{"compound": "Ta4Os2NiPdSn4", "space_group": "I-4", "system": "-1.5% biaxial strain in the (001) plane", "method": "HSE06 hybrid DFT", "calculated band gap [eV]": 0.86}
{"compound": "Nb₂Y₂CSi₂", "space_group": "C2/m", "method": "PBEsol+DMFT", "calculated band gap [eV]": 0.00}